Relaxed structures from a DFT study of Br on O's site in HfZrO4 (P21)

They can include metastable forms and reference structures, such as a clean host or a free molecule. Learned potentials proposed many of the starting structures, and made any amorphous part.

A periodic cell (BrHf32O127Zr32, charge -2, atomic moments summing to 0.8 μB), relaxed in r2SCAN with forces of up to 0.12 eV/Å left:
192
Lattice="10.1016 -10.1551 -0.0009 -10.1016 -10.1551 0.0009 -10.097 0 -10.5312" pbc="T T T"
Hf -13.974 -15.219 -10.365
Hf -8.931 -15.207 -10.385
Hf -8.891 -10.158 -10.393
Hf -3.855 -10.142 -10.375
Hf -8.935 -5.107 -10.367
Hf -14.001 -5.008 -10.37
Hf -13.946 -10.193 -10.287
O -7.998 -1.935 -9.983
O -2.865 -6.905 -9.871
O -12.945 -6.683 -9.855
O -7.923 -17.029 -9.822
O -7.881 -11.973 -9.833
O -2.856 -11.962 -9.846
O -12.825 -11.864 -9.81
O -7.87 -6.866 -9.844
O -10.242 -18.98 -9.394
O -15.447 -11.467 -9.436
O -10.128 -8.854 -9.439
O -5.271 -3.829 -9.358
O -10.284 -13.914 -9.341
O -5.266 -13.925 -9.316
O -5.216 -8.874 -9.338
O -15.23 -8.848 -9.299
O -10.299 -3.805 -9.336
O -5.265 -16.465 -9.151
O -10.36 -16.41 -9.166
O -10.239 -11.393 -9.159
O -0.217 -11.394 -9.231
O -5.209 -11.402 -9.136
O -10.278 -6.352 -9.086
O -5.212 -6.349 -9.133
O -12.634 -8.979 -8.925
O -12.994 -14.549 -8.659
O -7.98 -14.563 -8.601
O -2.887 -14.473 -8.611
O -7.886 -9.469 -8.627
O -2.852 -9.439 -8.63
O -7.955 -4.397 -8.607
Br -7.901 -19.844 -8.41
Zr -8.924 -12.656 -8.063
Zr -3.843 -12.66 -8.064
Zr -14.022 -12.603 -8.086
Zr -8.924 -7.65 -8.078
Zr -3.85 -7.6 -8.073
Zr -13.94 -7.513 -8.117
Zr -8.828 -2.513 -8.132
Zr -9.037 -17.527 -8.039
Zr -11.503 -10.293 -7.795
Zr -6.21 -10.146 -7.751
Zr -1.137 -10.12 -7.768
Zr -6.244 -15.2 -7.727
Zr -11.339 -15.132 -7.721
Zr -15.734 -10.38 -7.656
Zr -6.22 -5.063 -7.746
Zr -11.259 -5.037 -7.744
O -7.261 -17.029 -7.171
O -12.16 -12.173 -7.205
O -7.177 -11.998 -7.211
O -2.113 -11.946 -7.211
O -7.191 -6.934 -7.208
O -2.144 -6.888 -7.21
O -12.28 -6.815 -7.153
O -7.04 -2.025 -7.233
O -9.884 -13.95 -6.657
O -4.857 -13.947 -6.681
O -9.94 -8.887 -6.718
O -4.846 -8.889 -6.681
O 0.176 -8.791 -6.695
O -4.854 -3.864 -6.657
O -9.883 -3.773 -6.681
O -14.734 -8.827 -6.569
O -4.888 -16.468 -6.496
O -9.942 -16.438 -6.456
O -9.885 -11.422 -6.491
O -4.821 -11.419 -6.487
O 0.261 -11.375 -6.515
O -4.839 -6.371 -6.473
O -9.9 -6.334 -6.463
O -4.701 -1.417 -6.22
O -7.239 -14.482 -5.964
O -2.188 -14.434 -5.976
O -12.252 -9.486 -5.982
O -7.24 -9.417 -5.981
O -2.181 -9.401 -5.998
O -7.229 -4.419 -5.935
O -2.179 -4.371 -5.925
O 2.99 -9.462 -5.85
Hf -6.219 -17.798 -5.46
Hf -6.202 -12.681 -5.453
Hf -1.123 -12.655 -5.471
Hf -11.264 -7.633 -5.489
Hf -6.225 -7.614 -5.463
Hf -11.236 -12.697 -5.428
Hf -1.181 -7.608 -5.435
Hf -6.226 -2.612 -5.41
Hf -8.939 -10.143 -5.154
Hf -8.905 -15.232 -5.092
Hf -3.853 -15.232 -5.13
Hf -3.861 -10.138 -5.124
Hf 1.251 -10.132 -5.106
Hf -8.939 -5.078 -5.107
Hf -3.881 -5.088 -5.104
Hf -13.942 -10.13 -5.029
O -2.844 -17.042 -4.586
O -7.896 -11.966 -4.603
O 2.215 -11.964 -4.586
O -2.814 -11.927 -4.588
O -7.899 -6.886 -4.571
O -2.86 -6.892 -4.572
O 2.208 -6.892 -4.573
O -2.752 -1.76 -4.486
O -5.223 -13.953 -4.092
O -0.194 -13.951 -4.078
O -10.291 -8.884 -4.109
O -5.242 -8.882 -4.086
O -0.174 -8.881 -4.106
O -0.176 -3.821 -4.064
O 4.857 -8.859 -4.01
O -5.229 -3.822 -4.044
O -5.223 -16.487 -3.891
O -0.177 -16.5 -3.873
O -10.247 -11.423 -3.899
O -5.229 -11.412 -3.923
O -0.146 -11.419 -3.91
O -5.24 -6.35 -3.863
O -0.174 -6.353 -3.854
O 4.904 -11.42 -3.79
O -7.923 -14.531 -3.364
O -2.89 -14.55 -3.361
O -7.937 -9.446 -3.37
O -2.888 -9.432 -3.389
O -2.88 -19.547 -3.337
O 2.163 -14.525 -3.346
O 2.145 -9.479 -3.306
O -2.887 -4.389 -3.339
Zr -3.881 -17.721 -2.809
Zr -8.904 -12.713 -2.848
Zr -3.851 -12.668 -2.836
Zr 1.194 -12.675 -2.816
Zr -8.903 -7.611 -2.835
Zr -3.873 -7.614 -2.794
Zr 1.17 -7.625 -2.776
Zr -3.849 -2.542 -2.791
Zr -6.223 -15.241 -2.484
Zr -1.182 -15.218 -2.484
Zr -11.312 -10.172 -2.546
Zr -1.179 -10.155 -2.519
Zr -6.205 -10.138 -2.501
Zr 3.894 -10.131 -2.462
Zr -6.234 -5.074 -2.463
Zr -1.185 -5.111 -2.444
O -7.204 -11.967 -1.98
O -2.108 -12.028 -1.974
O -2.156 -17.047 -1.94
O 2.897 -11.985 -1.928
O -7.214 -6.905 -1.91
O -2.178 -6.925 -1.914
O 2.908 -6.935 -1.946
O -2.177 -1.805 -1.907
O -9.951 -8.91 -1.489
O 0.164 -8.914 -1.459
O -4.865 -13.961 -1.436
O 0.202 -13.971 -1.419
O -4.917 -8.856 -1.409
O 5.276 -8.872 -1.394
O -4.885 -3.791 -1.403
O 0.181 -3.835 -1.416
O -9.94 -11.479 -1.319
O -4.782 -11.407 -1.329
O -4.856 -16.49 -1.216
O 0.204 -16.514 -1.21
O 0.224 -11.431 -1.236
O 5.251 -11.41 -1.184
O 0.162 -6.386 -1.162
O -4.87 -6.325 -1.193
O -2.222 -9.452 -0.817
O -2.198 -14.479 -0.717
O 2.853 -14.488 -0.698
O -7.295 -9.41 -0.715
O 2.886 -9.402 -0.7
O 7.935 -9.433 -0.716
O 2.843 -4.399 -0.742
O -2.23 -4.291 -0.727
Hf -6.222 -12.714 -0.26
Hf -1.195 -17.762 -0.203
Hf -1.137 -12.678 -0.2
Hf 3.881 -12.673 -0.175
Hf -6.221 -7.616 -0.163
Hf 3.889 -7.606 -0.166
Hf -1.187 -2.557 -0.18
Hf -9.044 -10.207 -0.072
Hf -1.281 -7.728 -0.091

A periodic cell (BrHf16O63Zr16, charge +1), relaxed in HSE06 with forces of up to 0.17 eV/Å left:
96
Lattice="-0.0046 0 10.5321 10.0993 0 5.2652 -0.0023 10.1551 5.266" pbc="T T T"
Br 2.078 0.457 2.138
Zr 1.047 2.796 2.506
O 2.829 3.254 3.366
O 0.16 1.376 3.863
O 0.176 6.375 3.865
O 5.403 1.298 3.98
O 0.145 3.897 4.061
O 2.858 5.8 4.549
O 3.011 0.668 4.636
O 7.984 0.656 4.583
Hf 3.867 2.531 5.129
Hf 1.213 0.024 5.441
Hf 6.303 0.021 5.548
Hf 1.17 5.128 5.454
O 7.193 3.237 5.949
O 2.119 8.259 5.874
O 2.174 3.281 5.971
O 9.93 1.346 6.432
O 4.861 6.334 6.448
O 4.87 1.284 6.547
O 4.854 3.815 6.681
O 2.163 0.731 7.195
O 7.253 0.754 7.23
O 2.162 5.804 7.199
O 7.199 5.757 7.156
Zr 1.168 2.57 7.711
Zr 6.281 7.535 7.703
Zr 1.23 7.67 7.694
Zr 6.209 2.572 7.762
Zr 3.868 0.004 8.072
Zr 8.955 0.035 8.057
Zr 3.857 5.085 8.068
Zr 8.884 5.15 8.082
Zr 4.308 10.063 8.238
O 2.856 3.263 8.625
O 7.921 3.292 8.607
O 3.012 8.233 8.597
O 7.943 8.283 8.566
O 0.129 1.276 9.038
O 5.234 6.323 9.115
O 0.198 6.383 9.105
O 5.21 1.272 9.165
O 0.17 3.818 9.311
O 5.215 3.801 9.328
O 0.227 8.937 9.277
O 5.384 8.831 9.397
O 2.798 0.74 9.835
O 7.914 0.745 9.836
O 7.877 5.831 9.824
O 2.871 5.782 9.854
Hf 3.834 2.541 10.378
Hf 8.904 2.561 10.367
Hf 3.87 7.584 10.379
Hf 8.899 7.618 10.363
Hf 6.227 0 10.683
Hf 1.146 5.105 10.665
Hf 6.195 5.079 10.702
O 7.206 3.269 11.239
O 2.19 8.344 11.221
O 2.137 3.273 11.268
O 7.242 8.338 11.272
O 9.9 1.288 11.719
O 4.84 1.262 11.807
O 4.851 6.342 11.753
O 9.9 6.379 11.756
O 9.875 8.927 11.849
O 4.829 3.809 11.933
O 9.901 3.835 11.931
O 4.885 8.893 11.974
O 7.16 0.712 12.479
O 2.119 5.759 12.462
O 7.208 5.785 12.452
Zr 6.221 2.593 12.984
Zr 1.172 7.612 12.96
Zr 6.235 7.61 13.019
Zr 3.836 5.073 13.331
Zr 8.918 5.114 13.327
O 7.906 3.274 13.867
O 2.859 8.34 13.85
O 7.937 8.377 13.863
O 5.211 6.34 14.373
O 0.135 8.858 14.467
O 5.192 3.806 14.568
O 5.219 8.885 14.608
O 7.898 5.839 15.074
Hf 8.881 2.549 15.608
Hf 3.849 7.595 15.618
Hf 8.943 7.653 15.59
Hf 1.014 10.13 15.706
Hf 6.207 5.06 15.928
O 7.273 8.367 16.497
O 9.895 6.395 16.994
O 9.937 8.921 17.149
O 9.823 3.905 17.175
O 4.93 8.856 17.234
Zr 8.862 10.142 18.515

A periodic cell (BrHf16O63Zr16, charge -1), relaxed in HSE06 with forces of up to 0.12 eV/Å left:
96
Lattice="-0.0046 0 10.5321 10.0993 0 5.2652 -0.0023 10.1551 5.266" pbc="T T T"
Br 2.137 0.454 2.099
Zr 1.024 2.767 2.546
O 2.817 3.254 3.376
O 0.131 1.34 3.805
O 0.191 6.338 3.886
O 5.462 1.337 3.965
O 0.121 3.84 4.118
O 7.945 0.634 4.524
O 3.049 0.68 4.632
O 2.85 5.763 4.568
Hf 3.886 2.531 5.121
Hf 1.273 0.014 5.419
Hf 6.277 0.015 5.535
Hf 1.159 5.07 5.469
O 2.074 8.212 5.844
O 7.212 3.238 5.967
O 2.211 3.277 5.989
O 9.924 1.324 6.401
O 4.88 1.287 6.547
O 4.865 6.319 6.46
O 4.874 3.809 6.7
O 2.22 0.694 7.206
O 7.26 0.755 7.185
O 2.163 5.779 7.213
O 7.221 5.78 7.162
Zr 1.162 2.51 7.714
Zr 6.214 7.646 7.705
Zr 1.255 7.659 7.681
Zr 6.216 2.562 7.779
Zr 8.952 0.019 8.037
Zr 3.904 0.008 8.096
Zr 3.869 5.083 8.071
Zr 8.852 5.13 8.124
Zr 4.421 10.043 8.188
O 2.864 3.246 8.635
O 7.906 3.263 8.634
O 7.978 8.123 8.611
O 3.006 8.184 8.588
O 0.082 1.255 9.006
O 5.224 6.331 9.125
O 0.217 6.37 9.124
O 5.202 1.292 9.186
O 0.168 3.802 9.348
O 5.212 3.818 9.342
O 0.26 8.926 9.264
O 5.331 8.776 9.466
O 7.885 0.685 9.744
O 2.79 0.745 9.84
O 2.877 5.743 9.876
O 7.893 5.811 9.868
Hf 3.832 2.552 10.372
Hf 3.848 7.568 10.39
Hf 8.92 7.585 10.394
Hf 8.796 2.424 10.468
Hf 1.147 5.083 10.696
Hf 6.177 5.143 10.703
O 7.208 3.457 11.232
O 2.182 8.318 11.232
O 2.133 3.262 11.284
O 7.254 8.351 11.281
O 10.092 1.308 11.61
O 4.928 1.287 11.835
O 9.905 6.347 11.777
O 4.834 6.368 11.79
O 9.883 8.919 11.841
O 4.811 3.831 11.935
O 9.906 3.807 12.002
O 4.886 8.905 11.988
O 7.559 1.203 12.137
O 2.122 5.761 12.478
O 7.207 5.832 12.481
Zr 6.246 2.662 12.95
Zr 1.149 7.618 12.978
Zr 6.241 7.636 13.043
Zr 8.918 5.122 13.344
Zr 3.83 5.081 13.359
O 7.876 3.362 13.92
O 2.867 8.334 13.852
O 7.978 8.342 13.864
O 5.212 6.35 14.391
O 0.112 8.836 14.463
O 5.186 3.832 14.583
O 5.27 8.895 14.596
O 7.905 5.878 15.101
Hf 8.882 2.529 15.583
Hf 3.845 7.591 15.602
Hf 8.996 7.659 15.595
Hf 0.984 10.136 15.679
Hf 6.235 5.068 15.963
Hf 6.242 10.125 16.083
O 7.37 8.449 16.555
O 9.906 6.389 17.01
O 4.741 8.798 17.085
O 9.95 8.924 17.147
O 9.823 3.891 17.211
Zr 8.605 9.965 18.476

A periodic cell (BrHf16O63Zr16, charge -2, net moment 1 μB), relaxed in HSE06 with forces of up to 0.21 eV/Å left:
96
Lattice="-0.0046 0 10.5321 10.0993 0 5.2652 -0.0023 10.1551 5.266" pbc="T T T"
Br 2.179 0.475 2.099
Zr 1.016 2.764 2.545
O 2.805 3.264 3.375
O 0.126 1.338 3.791
O 0.185 6.337 3.883
O 5.487 1.343 3.98
O 0.113 3.838 4.124
O 7.96 0.623 4.528
O 2.839 5.764 4.563
O 3.027 0.681 4.666
Hf 3.881 2.511 5.099
Hf 1.276 0.014 5.419
Hf 6.258 0.024 5.516
Hf 1.155 5.067 5.47
O 2.075 8.207 5.842
O 7.21 3.239 5.96
O 2.218 3.281 5.989
O 0.007 1.325 6.329
O 9.931 1.325 6.401
O 4.872 1.291 6.55
O 4.825 6.321 6.469
O 4.875 3.809 6.701
O 2.21 0.689 7.221
O 7.262 0.763 7.181
O 2.15 5.771 7.221
O 7.198 5.761 7.169
Zr 1.164 2.508 7.715
Zr 1.264 7.657 7.678
Zr 6.146 7.708 7.722
Zr 6.215 2.562 7.771
Zr 8.95 0.018 8.028
Zr 3.908 0.014 8.089
Zr 3.865 5.082 8.072
Zr 8.83 5.135 8.121
Zr 4.457 9.959 8.165
O 2.862 3.241 8.636
O 7.899 3.268 8.635
O 7.974 8.113 8.609
O 3.028 8.161 8.581
O 0.095 1.258 9.012
O 5.206 6.314 9.134
O 0.214 6.37 9.126
O 5.199 1.296 9.171
O 5.21 3.811 9.348
O 0.271 8.924 9.264
O 0.161 3.803 9.353
O 5.391 8.739 9.566
O 7.891 0.695 9.729
O 2.796 0.741 9.841
O 2.868 5.738 9.882
O 7.89 5.809 9.878
Hf 3.836 2.545 10.38
Hf 3.858 7.567 10.401
Hf 8.916 7.59 10.391
Hf 8.789 2.421 10.469
Hf 1.143 5.083 10.697
Hf 6.174 5.139 10.706
O 7.204 3.455 11.235
O 2.18 8.311 11.233
O 2.128 3.265 11.281
O 7.284 8.361 11.314
O 4.958 1.311 11.802
O 9.9 6.348 11.778
O 4.837 6.369 11.798
O 9.896 8.92 11.844
O 4.804 3.836 11.94
O 9.906 3.812 12.009
O 4.877 8.908 11.995
O 7.573 1.202 12.131
O 2.12 5.763 12.477
O 7.206 5.826 12.487
Zr 6.227 2.644 12.957
Zr 1.145 7.619 12.98
Zr 6.248 7.649 13.034
Zr 8.912 5.121 13.349
Zr 3.828 5.082 13.366
O 2.865 8.337 13.847
O 7.874 3.353 13.916
O 7.988 8.342 13.877
O 5.212 6.352 14.397
O 0.113 8.837 14.468
O 5.302 8.896 14.539
O 5.179 3.837 14.581
O 7.899 5.881 15.109
Hf 8.877 2.519 15.576
Hf 3.855 7.6 15.575
Hf 8.996 7.666 15.603
Hf 0.992 10.135 15.691
Hf 6.222 5.078 15.98
Hf 6.241 10.129 16.07
O 7.401 8.479 16.582
O 4.751 8.841 16.942
O 9.9 6.39 17.014
O 9.817 3.892 17.214
O 9.956 8.927 17.153
Zr 8.582 9.941 18.477

A periodic cell (BrHf16O63Zr16, net moment 1 μB), relaxed in HSE06 with forces of up to 0.22 eV/Å left:
96
Lattice="-0.0046 0 10.5321 10.0993 0 5.2652 -0.0023 10.1551 5.266" pbc="T T T"
Br 2.12 0.49 2.132
Zr 1.034 2.8 2.51
O 2.812 3.277 3.37
O 0.147 1.381 3.854
O 0.177 6.374 3.864
O 5.47 1.318 4.008
O 0.135 3.9 4.069
O 7.997 0.633 4.592
O 2.857 5.807 4.559
O 2.976 0.693 4.682
Hf 3.861 2.52 5.112
Hf 1.212 0.03 5.442
Hf 6.267 0.006 5.524
Hf 1.171 5.13 5.456
O 7.194 3.244 5.95
O 2.119 8.257 5.879
O 2.176 3.285 5.976
O 9.926 1.347 6.438
O 4.853 1.282 6.55
O 4.839 6.322 6.461
O 4.856 3.809 6.684
O 2.14 0.722 7.221
O 7.244 0.746 7.219
O 2.153 5.797 7.21
O 7.189 5.771 7.161
Zr 1.162 2.568 7.712
Zr 6.237 7.573 7.708
Zr 1.234 7.673 7.694
Zr 6.205 2.56 7.756
Zr 8.951 0.04 8.049
Zr 3.862 0.007 8.064
Zr 3.853 5.074 8.071
Zr 8.869 5.16 8.08
Zr 4.316 10.04 8.254
O 2.852 3.251 8.625
O 7.912 3.298 8.603
O 3.016 8.222 8.603
O 7.969 8.266 8.554
O 0.13 1.278 9.044
O 5.201 1.269 9.148
O 5.225 6.293 9.117
O 0.197 6.382 9.107
O 0.164 3.816 9.314
O 5.212 3.786 9.334
O 0.234 8.941 9.275
O 5.462 8.745 9.419
O 2.804 0.728 9.839
O 7.909 0.759 9.824
O 7.881 5.824 9.838
O 2.87 5.771 9.862
Hf 3.835 2.535 10.384
Hf 8.896 2.565 10.369
Hf 3.883 7.582 10.377
Hf 8.898 7.622 10.359
Hf 6.224 0 10.672
Hf 1.143 5.104 10.668
Hf 6.192 5.074 10.705
O 7.205 3.276 11.24
O 2.197 8.345 11.223
O 2.128 3.272 11.263
O 7.261 8.329 11.294
O 9.894 1.293 11.716
O 4.888 1.282 11.762
O 4.854 6.344 11.763
O 9.898 6.381 11.758
O 4.812 3.819 11.936
O 9.9 3.839 11.935
O 9.882 8.932 11.853
O 4.877 8.892 11.964
O 7.164 0.699 12.48
O 2.117 5.761 12.463
O 7.203 5.778 12.462
Zr 6.191 2.578 12.984
Zr 1.176 7.616 12.96
Zr 6.241 7.619 13.015
Zr 3.835 5.086 13.345
Zr 8.911 5.109 13.332
O 7.902 3.266 13.863
O 2.869 8.332 13.852
O 7.947 8.375 13.869
O 5.216 6.35 14.388
O 0.151 8.855 14.473
O 5.182 3.82 14.566
O 5.238 8.89 14.57
O 7.898 5.838 15.083
Hf 8.868 2.538 15.601
Hf 3.866 7.617 15.622
Hf 8.945 7.658 15.597
Hf 1.013 10.134 15.719
Hf 6.202 5.065 15.94
O 7.293 8.386 16.5
O 9.894 6.397 16.996
O 4.922 8.841 17.149
O 9.814 3.91 17.175
O 9.944 8.919 17.152
Zr 8.856 10.128 18.524

A periodic cell (BrHf16O63Zr16, charge -3), relaxed in HSE06 with forces of up to 0.25 eV/Å left:
96
Lattice="-0.0046 0 10.5321 10.0993 0 5.2652 -0.0023 10.1551 5.266" pbc="T T T"
Br 2.22 0.5 2.101
Zr 0.999 2.761 2.546
O 2.781 3.282 3.381
O 0.105 1.332 3.771
O 0.178 6.332 3.886
O 5.526 1.372 4.012
O 0.099 3.832 4.136
O 7.969 0.595 4.529
O 2.821 5.771 4.564
O 3.001 0.696 4.689
Hf 3.87 2.505 5.087
Hf 1.266 0.009 5.421
Hf 6.22 0.006 5.489
Hf 1.144 5.064 5.477
O 2.071 8.21 5.85
O 7.199 3.231 5.951
O 2.219 3.292 6.001
O 0.021 1.349 6.304
O 9.928 1.325 6.4
O 4.79 6.316 6.475
O 4.841 1.289 6.557
O 4.868 3.802 6.701
O 2.189 0.68 7.237
O 7.247 0.763 7.172
O 7.176 5.71 7.172
O 2.132 5.773 7.231
Zr 1.151 2.504 7.717
Zr 1.256 7.659 7.685
Zr 6.096 7.746 7.744
Zr 6.205 2.55 7.76
Zr 8.93 0.015 8.012
Zr 3.899 0.016 8.084
Zr 3.852 5.074 8.068
Zr 8.809 5.133 8.124
Zr 4.461 9.945 8.188
O 2.849 3.235 8.638
O 7.885 3.264 8.636
O 7.973 8.086 8.602
O 3.002 8.162 8.6
O 0.102 1.262 9.02
O 5.175 6.283 9.139
O 0.199 6.368 9.131
O 5.188 1.291 9.162
O 0.261 8.927 9.267
O 0.139 3.805 9.362
O 5.196 3.797 9.351
O 5.456 8.666 9.589
O 7.878 0.696 9.716
O 2.795 0.735 9.842
O 2.845 5.731 9.886
O 7.875 5.8 9.888
Hf 3.827 2.538 10.383
Hf 3.854 7.56 10.396
Hf 8.905 7.588 10.389
Hf 8.769 2.414 10.464
Hf 1.126 5.079 10.705
Hf 6.158 5.13 10.707
O 7.195 3.455 11.24
O 2.175 8.308 11.24
O 2.117 3.266 11.278
O 7.297 8.35 11.343
O 4.976 1.326 11.785
O 9.885 6.349 11.779
O 4.83 6.368 11.803
O 9.894 8.919 11.847
O 4.776 3.841 11.94
O 9.896 3.815 12.02
O 4.857 8.902 11.989
O 7.579 1.211 12.121
O 2.107 5.77 12.48
O 7.19 5.82 12.496
Zr 6.196 2.642 12.96
Zr 1.134 7.623 12.986
Zr 6.242 7.652 13.031
Zr 3.812 5.093 13.372
Zr 8.898 5.119 13.356
O 7.862 3.349 13.911
O 2.857 8.336 13.852
O 7.978 8.342 13.89
O 5.203 6.357 14.405
O 0.107 8.838 14.473
O 5.308 8.897 14.522
O 5.155 3.85 14.574
O 7.882 5.885 15.116
Hf 8.855 2.5 15.564
Hf 3.856 7.609 15.579
Hf 8.985 7.67 15.611
Hf 0.989 10.135 15.703
Hf 6.208 5.076 15.993
Hf 6.234 10.131 16.073
O 7.411 8.502 16.604
O 4.741 8.873 16.915
O 9.886 6.394 17.018
O 9.801 3.89 17.223
O 9.954 8.934 17.156
Zr 8.541 9.912 18.477

A periodic cell (BrHf16O63Zr16, charge +1), relaxed in DD-RSH-CAM with forces of up to 0.20 eV/Å left:
96
Lattice="-0.0046 0 10.5321 10.0993 0 5.2652 -0.0023 10.1551 5.266" pbc="T T T"
Br 2.087 0.478 2.131
Zr 1.044 2.792 2.514
O 2.805 3.281 3.385
O 0.134 1.374 3.837
O 0.158 6.363 3.843
O 5.393 1.29 3.964
O 0.131 3.885 4.077
O 2.84 5.818 4.53
O 2.996 0.684 4.628
O 7.965 0.678 4.564
Hf 3.864 2.519 5.134
Hf 1.222 0.01 5.444
Hf 6.306 0.01 5.547
Hf 1.178 5.112 5.455
O 2.135 8.277 5.888
O 2.194 3.299 5.991
O 7.209 3.256 5.968
O 9.941 1.338 6.407
O 4.878 6.326 6.426
O 4.886 1.28 6.534
O 4.869 3.808 6.702
O 7.222 5.781 7.136
O 2.183 0.751 7.186
O 7.271 0.776 7.215
O 2.184 5.829 7.182
Zr 1.175 2.556 7.715
Zr 6.282 7.524 7.709
Zr 1.232 7.661 7.693
Zr 6.211 2.561 7.769
Zr 8.951 0.024 8.052
Zr 3.851 5.073 8.064
Zr 8.879 5.138 8.08
Zr 4.315 10.041 8.243
O 2.837 3.285 8.639
O 7.898 3.319 8.624
O 2.994 8.253 8.61
O 7.919 8.309 8.581
O 0.118 1.259 9.017
O 5.196 1.264 9.149
O 5.218 6.312 9.093
O 0.184 6.374 9.083
O 0.153 3.807 9.328
O 5.197 3.794 9.345
O 0.214 8.934 9.289
O 5.361 8.819 9.427
O 2.783 0.759 9.821
O 7.893 0.763 9.82
O 2.855 5.796 9.837
O 7.855 5.852 9.803
Hf 3.829 2.529 10.379
Hf 8.896 2.543 10.37
Hf 3.862 7.567 10.382
Hf 8.893 7.605 10.364
Hf 1.151 5.091 10.665
Hf 6.2 5.066 10.7
O 2.206 8.361 11.237
O 2.152 3.292 11.284
O 7.223 3.289 11.256
O 7.261 8.358 11.288
O 9.923 1.281 11.699
O 4.87 6.332 11.735
O 9.917 6.369 11.735
O 4.857 1.254 11.791
O 9.887 8.919 11.864
O 4.844 3.8 11.951
O 9.919 3.825 11.951
O 4.903 8.887 12.004
O 2.144 5.787 12.444
O 7.234 5.811 12.434
O 7.191 0.744 12.458
Zr 6.223 2.579 12.985
Zr 1.175 7.599 12.963
Zr 6.242 7.598 13.021
Zr 3.83 5.058 13.326
Zr 8.916 5.101 13.322
Zr 3.863 10.148 13.339
O 7.883 3.299 13.879
O 2.835 8.367 13.867
O 7.919 8.4 13.877
O 5.195 6.328 14.348
O 0.116 8.845 14.481
O 5.176 3.798 14.584
O 5.201 8.877 14.63
O 7.881 5.859 15.055
Hf 8.872 2.535 15.608
Hf 3.844 7.578 15.614
Hf 8.939 7.642 15.59
Hf 1.018 10.119 15.7
Hf 6.214 5.048 15.922
Hf 6.228 10.143 15.954
O 7.295 8.386 16.513
O 9.915 6.392 16.971
O 9.836 3.903 17.197
O 9.954 8.913 17.167
O 4.953 8.846 17.258
Zr 8.855 10.127 18.509

A periodic cell (BrHf16O63Zr16, charge -1), relaxed in DD-RSH-CAM:
96
Lattice="-0.0046 0 10.5321 10.0993 0 5.2652 -0.0023 10.1551 5.266" pbc="T T T"
Br 2.155 0.475 2.09
Zr 1.02 2.772 2.558
O 2.797 3.282 3.395
O 0.097 1.34 3.766
O 0.174 6.327 3.865
O 5.44 1.327 3.951
O 0.111 3.831 4.137
O 7.923 0.651 4.505
O 3.029 0.699 4.627
O 2.835 5.783 4.552
Hf 3.884 2.523 5.128
Hf 1.281 0 5.42
Hf 6.278 0.004 5.535
Hf 1.169 5.058 5.472
O 2.086 8.23 5.859
O 2.235 3.301 6.014
O 7.229 3.255 5.98
O 0.027 1.329 6.305
O 9.937 1.319 6.372
O 4.881 6.304 6.441
O 4.894 1.28 6.532
O 4.894 3.798 6.724
O 2.237 0.715 7.197
O 7.278 0.778 7.165
O 2.188 5.807 7.2
O 7.243 5.804 7.151
Zr 1.165 2.496 7.717
Zr 6.214 7.628 7.709
Zr 1.258 7.653 7.681
Zr 6.22 2.548 7.782
Zr 8.942 0.006 8.025
Zr 3.865 5.068 8.066
Zr 8.846 5.117 8.126
Zr 4.421 10.027 8.182
O 2.845 3.266 8.65
O 7.882 3.288 8.647
O 7.954 8.129 8.632
O 2.987 8.203 8.603
O 0.075 1.239 8.985
O 5.209 6.318 9.107
O 0.201 6.366 9.105
O 5.181 1.288 9.161
O 0.248 8.926 9.274
O 0.148 3.797 9.371
O 5.196 3.809 9.362
O 5.309 8.77 9.478
O 7.861 0.705 9.724
O 2.775 0.763 9.826
O 2.861 5.756 9.86
O 7.878 5.817 9.857
Hf 3.827 2.541 10.37
Hf 3.837 7.548 10.389
Hf 8.914 7.57 10.401
Hf 8.792 2.411 10.46
Hf 1.152 5.073 10.698
Hf 6.183 5.123 10.702
O 2.151 3.284 11.301
O 7.229 3.461 11.258
O 2.199 8.335 11.25
O 7.269 8.371 11.295
O 4.948 1.274 11.818
O 9.923 6.338 11.762
O 4.856 6.356 11.77
O 9.892 8.91 11.855
O 4.83 3.817 11.959
O 9.928 3.808 12.028
O 4.902 8.898 12.009
O 7.579 1.201 12.131
O 2.149 5.793 12.464
O 7.233 5.86 12.465
Zr 6.255 2.64 12.957
Zr 1.15 7.611 12.983
Zr 6.245 7.626 13.044
Zr 8.919 5.114 13.338
Zr 3.826 5.07 13.357
Zr 3.896 10.153 13.358
O 7.857 3.378 13.926
O 2.844 8.364 13.869
O 7.956 8.367 13.881
O 5.196 6.345 14.368
O 0.092 8.821 14.478
O 5.172 3.829 14.602
O 5.257 8.889 14.611
O 7.889 5.895 15.085
Hf 8.874 2.511 15.578
Hf 3.842 7.582 15.604
Hf 8.995 7.652 15.595
Hf 0.986 10.123 15.671
Hf 6.244 5.057 15.962
Hf 6.249 10.113 16.075
O 7.388 8.464 16.578
O 9.929 6.394 16.99
O 4.754 8.778 17.098
O 9.839 3.895 17.238
O 9.959 8.924 17.165
Zr 8.59 9.943 18.481
